DFT results

* monoclinic V8MgO20 [Pm]: HSE06 computed energy gap 0.98 eV